{"formula": "the aqueous oxidation of the Si-H bond of Si-H on the dimer of a nine-atom cage cut from Si(100) and capped with H (a cluster model of silicon) by peracetic acid", "case": "3 further explicit waters, etchant at 1 mol/L, one-step oxidation", "xc": "r2SCAN-D4/SMD//B3LYP-D4", "remark": "this method missed its lab check; the change with temperature is unreliable; another saddle is lower in this method", "log10(k_Eyring/s⁻¹) per bond at 80 °C with 1 mol/L etchant": -1.4}
{"formula": "H3O⁺-assisted aqueous hydrolysis of the Hf-O bond in the Hf silicate cluster Hf(OSiH3)2(OH)-OSiH3", "case": "explicit solvation by 3 extra waters, 1 molar etchant, hydrolytic mechanism", "xc": "PBE0-D3(BJ)/SMD//B3LYP-D4", "remark": "this method missed its lab check; the change with temperature is unreliable; the metal has fewer neighbors than in many solids, so may react far more easily than its film; the metal may hold too few waters; ωB97M-V's barriers on metals are below measured ones; forms with a further bridge, which can be much lower, were left out", "log10(k_Eyring/s⁻¹) per bond at 80 °C with 1 mol/L etchant": 3.1, "log10(k_Eyring/s⁻¹) per bond at 160 °C with 1 mol/L etchant": 4.8}
{"formula": "hydrolysis of the Ta–O bond in the Ta2O5 cluster model TaO(OH)2-OTaO(OH)2 by H2O in aqueous solution", "case": "microsolvated by 6 additional waters, hydrolysis in pure water", "xc": "ωB97M-V/C-PCM//B3LYP-D4", "remark": "this method missed its lab check; the change with temperature is unreliable; the metal has fewer neighbors than in many solids, so may react far more easily than its film; the metal may hold too few waters; ωB97M-V's barriers on metals are below measured ones; forms with a further bridge, which can be much lower, were left out", "log10(k_Eyring/s⁻¹) per bond at 80 °C in pure water": -0.1, "log10(k_Eyring/s⁻¹) per bond at 160 °C in pure water": 2.2}
{"formula": "aqueous-phase rupture of the Si–N linkage in Si(CH3)3-NHSiH3, a cluster mimicking SiCN, by HF2⁻ in the presence of NH4⁺", "case": "3 more waters included explicitly, 1 mol dm⁻³ etchant with its components already associated, proceeds directly with no adduct", "xc": "PBE0-D3(BJ)/SMD//B3LYP-D4", "remark": "this method missed its lab check; the change with temperature is unreliable; ωB97M-V's Si-N barriers are far below those from measured etch rates", "base-10 logarithm of the per-bond Eyring rate in s⁻¹ at 80 °C and a pre-associated etchant concentration of 1 mol L⁻¹": 1.5}